DFT results

At the r²SCAN+rVV10 level, hexagonal TaS2 (0001) on a cubic BaSnO3 (100) substrate (remark: this method failed a lab check: work of separation) shows a W_sep of 0.570 J m-2.

According to r²SCAN+rVV10, α-Pt2Si (101) on a monoclinic Y2SiO5 (10-1) substrate (remark: this method failed a lab check: work of separation) has a W_sep of 0.883 J m-2.

At the r²SCAN+rVV10 level, trigonal BiPO4 (0001) on a rhombohedral RbLuO2 (0001) substrate shows a W_sep of 1.40 J m-2, a shortest nearest-neighbor distance across the interface of 2.11 Å and an interfacial dipole energy of 4.65 eV.

At the r²SCAN+rVV10 level, stannite Ag2ZnSnS4 (001) on an orthorhombic BaTiO3 (100) substrate shows a W_sep of 0.822 J m-2, a shortest nearest-neighbor distance across the interface of 2.52 Å and an interfacial dipole energy of -0.0801 eV.

According to r²SCAN+rVV10, cubic SrHg (111) on a hexagonal BaAg5 (0001) substrate has a W_sep of 1.76 J m-2, a shortest nearest-neighbor distance across the interface of 2.96 Å and a work function of SrHg minus that of BaAg5 of -1.56 eV.

At the r²SCAN+rVV10 level, chalcopyrite AgAlTe2 (101) on a zircon-type YVO4 (100) substrate shows a W_sep of 0.413 J m-2, a shortest nearest-neighbor distance across the interface of 1.81 Å and an interfacial dipole energy of 0.574 eV.

At the r²SCAN+rVV10 level, orthorhombic LaGaO3 (001) on an antiperovskite Na3OCl (110) substrate shows a W_sep of 0.725 J m-2, a shortest nearest-neighbor distance across the interface of 2.10 Å and an interfacial dipole energy of 1.50 eV.

At the r²SCAN+rVV10 level, cubic CuI (110) on a tetragonal CuInS2 (101) substrate shows a W_sep of 0.559 J m-2, a shortest nearest-neighbor distance across the interface of 2.16 Å and an interfacial dipole energy of -0.0360 eV.

According to r²SCAN+rVV10, orthorhombic PdGe (111) on a cubic CoSi2 (111) substrate has a W_sep of 2.41 J m-2, a shortest nearest-neighbor distance across the interface of 2.32 Å and a work function of PdGe minus that of CoSi2 of -0.621 eV.

At the r²SCAN+rVV10 level, rhombohedral PrAlO3 (11-20) on a tetragonal CuInS2 (110) substrate, coincidence cell 2 shows a W_sep of 1.39 J m-2, a shortest nearest-neighbor distance across the interface of 2.19 Å and an interfacial dipole energy of -0.750 eV.

According to r²SCAN+rVV10, P63mc GaN(10-10) on R-3m ScAlCO(01-12) has a W_sep of 1.49 J m-2, a shortest nearest-neighbor distance across the interface of 1.89 Å and an interfacial dipole energy of 0.514 eV.

According to r²SCAN+rVV10, hexagonal PdTe (10-10) on a cubic FeNi3 (110) substrate has a W_sep of 2.39 J m-2, a shortest nearest-neighbor distance across the interface of 2.51 Å and a work function of PdTe minus that of FeNi3 of 0.532 eV.